| Formula | Symmetry | Case | expt. | Functional | Remark | Result |
|---|---|---|---|---|---|---|
| KVS2O8 | #12 | neutral vacancy on the O sublattice (v_O) (site 1 of 3), 36-atom cell | - | HSE06 | doubtful | calculated widest gap near the Fermi level 2.803 eV |
| Bi2Sb2S3Se3 | - | neutral S antisite on the Bi site (S_Bi) (3-fold site) in a sheet, 30-atom cell | - | HSE06 | - | calculated widest gap near the Fermi level 1.171 eV; calculated gap between filled and empty levels 1.171 eV; net spin moment of the cell 1 μB; largest spin moment on one atom 0.262 μB |
| TiSn3S4Se4 | #5 | - | - | MS1 | - | calculated widest gap near the Fermi level 0.494 eV; calculated gap between filled and empty levels 0.494 eV |
| CdCN2 | #166 | - | - | r2SCANh | - | calculated widest gap near the Fermi level 3.508 eV; calculated gap between filled and empty levels 3.508 eV |
| MgAg2GeS4 | Pmn21 | - | - | HISS+SOC | - | calculated widest gap near the Fermi level 2.727 eV; calculated gap between filled and empty levels 2.727 eV |
| InGa5P5As | #8 | Se substitutional on P (Se_P) (site 5 of 5), 1 in 15 | - | HSE06 | - | calculated widest gap near the Fermi level 0.900 eV; calculated gap between filled and empty levels 0.000 eV |
| Na2Li2SrP2 (sodium lithium strontium phosphide) | #166 | - | - | r2SCAN+rVV10 | - | calculated widest gap near the Fermi level 1.486 eV; calculated gap between filled and empty levels 1.486 eV |
| CsIn5S8 (cesium indium sulfide) | #12 | neutral vacancy on the In sublattice (V_In) (site 2 of 3), 28-atom cell | - | LDA | - | calculated widest gap near the Fermi level 0.590 eV; calculated gap between filled and empty levels 0.000 eV |
| MgZnO2 (magnesium zinc oxide) | #10 | - | Mg0.5Zn0.5O (alloy): band gap 4.5 eV (film, metastable solid solution) | BLYP | - | calculated widest gap near the Fermi level 2.365 eV; calculated gap between filled and empty levels 2.365 eV |
| NaInSeTe | #9 | neutral vacancy on the Te sublattice (V_Te), 32-atom cell | - | HSE06 | - | calculated widest gap near the Fermi level 2.231 eV; calculated gap between filled and empty levels 2.231 eV |
| tausonite (SrTiO3) | - | Bi substitutional on Sr (Bi_Sr), 1 in 8 | undoped SrTiO3 (Pm-3m): band gap 3.2 eV (298 K) | r2SCAN | - | calculated widest gap near the Fermi level 2.503 eV; calculated gap between filled and empty levels 0.000 eV |
| Al2O3 | Pbcn | Ge substituting for Al, 1 in 16 | undoped Al2O3 (phase not stated): band gap 8.8 eV (direct) | HSE06 | - | calculated widest gap near the Fermi level 3.710 eV; calculated gap between filled and empty levels 1.522 eV; net spin moment of the cell 1 μB; largest spin moment on one atom 0.254 μB |
| AgBS2 | R3c | Sb substituting for S (4-fold site), 1 in 12 | - | PBEsol | - | calculated widest gap near the Fermi level 0.979 eV; calculated gap between filled and empty levels 0.000 eV |
| Fr2TlTaO4 (francium thallium tantalum oxide) | #44 | S substitutional on O (S_O) (5-fold site), 6.25% S | - | HSE06 | - | calculated widest gap near the Fermi level 4.571 eV; calculated gap between filled and empty levels 4.571 eV |
| InAlAsSb | #31 | neutral vacancy on the In sublattice (V_In), 32-atom cell | - | HLE16 | doubtful: the moment doesn't fit the electron count, so bands are partly filled on this k-mesh | calculated widest gap near the Fermi level 0.351 eV; calculated gap between filled and empty levels 0.000 eV |
| monoclinic Ga2S3 | - | - | band gap 3.2 eV | BEEF-vdW | - | calculated widest gap near the Fermi level 1.918 eV; calculated gap between filled and empty levels 1.918 eV |